DFT results

| compound | space group | case | functional | remark | result |
|---|---|---|---|---|---|
| LaIn2N3 | P-3m1 | neutral N interstitial, 24-atom cell | HSEsol | - | computed gap between filled and empty levels 0.000 eV |
| InAlGa2As3Sb | P1 | Cd substituting for In, 1 in 4 | PBE+D3(BJ) | - | computed gap between filled and empty levels 0.000 eV |
| In7AlN8 | Cm | neutral In self-interstitial, supercell of 32 atoms | PBEsol+D3(BJ) | - | computed gap between filled and empty levels 0.000 eV |
| CdZn2O3 | P6_3mc | neutral Cd self-interstitial, supercell of 36 atoms | PW91 | - | computed gap between filled and empty levels 0.000 eV |
| copper zinc tin sulphide | I-4 | - | r²SCANh | - | computed gap between filled and empty levels 0.968 eV |
| SnSi2Ge3 | I-4m2 | Ga dopant on a Si site, 25% Ga-doped, under +1% (001) epitaxial strain | WC | - | computed gap between filled and empty levels 0.000 eV |
| As5SbSe2Te7 | P3m1 | S dopant on a Se site (3-fold site), 1 out of 6 | HSEsol | - | computed gap between filled and empty levels 0.181 eV |
| Hg4ZnSe5 | R3m | - | DFT (r2SCAN) | - | computed gap between filled and empty levels 0.000 eV |
| SrMg2As2 | P-3m1 | Sb dopant on a Mg site, biaxially strained by -3% in the ordered crystal's own (0001) plane, 1 out of 12 | DFT (PBE) | doubtful: the moment doesn't fit the electron count, so bands are partly filled on this k-mesh | computed gap between filled and empty levels 0.000 eV |
| In5P3Sb2 | R3m | Si dopant on a Sb site (site 2 of 2), 25% Si doping | DFT-LDA | - | computed gap between filled and empty levels 0.000 eV |
| W4S5Se3 | Pm | vanadium dopant on a W site (site 3 of 4), 12.5% V doping | DFT (PBEsol) | - | computed gap between filled and empty levels 0.000 eV |
| Ga2PAs | R3m | neutral As interstitial, 32-atom cell | PBEsol+D3(BJ) | - | computed gap between filled and empty levels 0.000 eV |
| Ga4PAs3 | R3m | Ge dopant on a Ga site (site 4 of 4), biaxially strained by -0.5% in the (0001) plane ({111} in cubic notation), substituted fraction 1/16 | DFT (PBE) | - | computed gap between filled and empty levels 0.000 eV |
| In3GaN4 | P3m1 | S dopant on a N site (site 4 of 4), 1 out of 16 | DFT (PBEsol) | - | computed gap between filled and empty levels 0.000 eV |
| CsHgSb | P6_3/mmc | - | DFT-LDA | - | computed gap between filled and empty levels 0.000 eV |
| zinc aluminate spinel | - | neutral interstitial H atom, supercell of 28 atoms | HSE06@PBE | - | computed gap between filled and empty levels 2.026 eV; net spin moment of the cell 1 μB; largest spin moment on one atom 0.198 μB |
| Ga3PAsSb | P3m1 | Sn dopant on a Sb site, 1 out of 4 | WC | - | computed gap between filled and empty levels 0.000 eV |
| Ga4SbAs3 | P3m1 | neutral Ga-site vacancy (site 4 of 4), supercell of 32 atoms | DFT-LDA | - | computed gap between filled and empty levels 0.000 eV |
| Mg4H2O5 | P-3m1 | neutral O-site vacancy (site 3 of 3), supercell of 44 atoms | r²SCAN0 | - | computed gap between filled and empty levels 3.824 eV |
| TiO2-II | Pbcn | Ga substituting for Ti, 25% Ga | PBE0 | - | computed gap between filled and empty levels 2.158 eV; net spin moment of the cell 1 μB; largest spin moment on one atom 0.425 μB |
| WMoO6 | P4mm | Cr dopant on a Mo site, 1 out of 4 | PBE0 | - | computed gap between filled and empty levels 1.308 eV |
| InGa3Se3S | P3m1 | Pb dopant on an In site, 1 out of 4 | DFT-LDA | - | computed gap between filled and empty levels 0.000 eV |
| YScN2 | C2/m | C dopant on a N site (next to 3 Sc and 3 Y), 16.7% C doping | PW91 | - | computed gap between filled and empty levels 0.000 eV |
| GeSi2 | P3m1 | neutral Ge-site vacancy (site 2 of 2), supercell of 24 atoms | DFT-LDA | - | computed gap between filled and empty levels 0.000 eV |